Simulation summary

[PBEsol+DMFT] Fe-Co-Pb compound FeCo2Pb [Fm-3m, No. 225]: calculated band-gap energy = 0.00 eV
[r2SCANh] ScGaB2N4 [I-4m2, No. 119]: calculated band-gap energy = 1.74 eV
[hybrid DFT (HSE06)] ZnPb4S4Se [R3m, No. 160]: calculated band-gap energy = 1.37 eV
[TASK] MnCo2Al2Ga2 [Fmm2]: calculated band-gap energy = 0.00 eV
[N12-SX] Hf3ZrAs4O2 [Amm2]: calculated band-gap energy = 0.00 eV
[hybrid DFT (HSE06)] potassium tantalum aluminum oxide K2TaAlO6 [Fm-3m, No. 225], -4.5% uniaxial strain along [001]: calculated band-gap energy = 0.00 eV
[SCAN] copper cadmium tin oxide Cu2CdSnO4 [Imm2, No. 44] (remark: not the ground state): calculated band-gap energy = 0.31 eV
[hybrid DFT (HSE06)] CrNbMo2W2C6 [Cm, No. 8]: calculated band-gap energy = 0.00 eV
[hybrid DFT (HSE06)] rocksalt HgTe [Fm-3m, No. 225], at 3 GPa: calculated band-gap energy = 0.00 eV [measured: HgTe (F-43m) at ambient pressure: band gap 0.0 eV (300 K)]
[AM05] InAlPAs [Pmm2]: calculated band-gap energy = 1.09 eV
[PBEsol+DMFT] Sr-Ni compound Sr3Ni [P6322, No. 182]: calculated band-gap energy = 0.00 eV
[DFT (LDA)] RuZrSi4C6 [Pmm2, No. 25]: calculated band-gap energy = 0.00 eV
[DFT (LDA)] scandium manganese zinc nitride Sc6MnZnN2 [R32, No. 155]: calculated band-gap energy = 0.00 eV
[B1WC] Ru-Al-Ga compound Ru2Al3Ga [C2, No. 5]: calculated band-gap energy = 0.81 eV
[DFT (LDA)] α-O [C2/m], +1% uniaxial strain along [010]: calculated band-gap energy = 1.22 eV
[DFT (PBEsol)] Mn2CoPd9 [I4/mmm], I4/mmm order with 67% unlike pairs: calculated band-gap energy = 0.00 eV
[PBEsol+U] indium lead molybdenum oxide In2PbMo2O8 [R-3m, No. 166]: calculated band-gap energy = 2.41 eV
[HSE06+D3(BJ)] C16H8F2N2S2 [P21/c, No. 14]: calculated band-gap energy = 0.85 eV
[DFT (PBEsol)] Zn2Cs2SbP [P-6m2, No. 187], P-6m2 order with 50% unlike pairs (remark: doubtful: the gap is so narrow that the bands may be crossed or inverted): calculated band-gap energy = 0.13 eV
[HSEsol] ZrSPo [Pnma, No. 62], +1% uniaxial strain along [100]: calculated band-gap energy = 0.00 eV
[HSE12] C6H8I4Hg2N2 [P-1, No. 2], at 8 GPa: calculated band-gap energy = 2.50 eV
[DFT (PBEsol)] Rh-Pd compound RhPd5 [Cmmm, No. 65]: calculated band-gap energy = 0.00 eV
[DFT (r2SCAN)] Bi9Se4S2 [P-1, No. 2]: calculated band-gap energy = 0.00 eV
[hybrid DFT (HSE06)] Al5GaP5As [P3m1, No. 156], -2.4% biaxial strain in the (0001) plane: calculated band-gap energy = 1.63 eV
[MS-PBEl] Sc4InAl2N7 [R-3m], at 4.5 GPa: calculated band-gap energy = 1.03 eV
[DFT (LDA)] In3AlN3As [Pm], +1.2% biaxial strain in the (100) plane: calculated band-gap energy = 0.00 eV
[HSE03] ReMoS2Te2 [Cm, No. 8], +2.4% shear strain between [001] and [010]: calculated band-gap energy = 0.00 eV
[hybrid DFT (HSE06)] scandium zinc antimonide Sc2ZnSb4 [P-4m2, No. 115], +1.6% biaxial strain in the (001) plane: calculated band-gap energy = 0.00 eV
[DFT (PBEsol)] TaNb2Si2 [P4/mbm], +0.8% biaxial strain in the (110) plane: calculated band-gap energy = 0.00 eV
[hybrid DFT (HSE06)] BeZnSnGeP4 [Aem2]: calculated band-gap energy = 1.22 eV
[SOGGA] Sc2S2Te [P-3m1, No. 164]: calculated band-gap energy = 0.73 eV
[DFT (r2SCAN)] UFeS3 [Cmcm], +2.4% uniaxial strain along [001] (remark: doubtful: it relaxed to a cell whose proportions differ from the given one's by over 8%): calculated band-gap energy = 0.00 eV